Simulation summary

KRb4CuO2Se [P4/mmm] / GW (G0W0 from r²SCAN) / calculated lowest direct band-gap energy E_dir 2.246 eV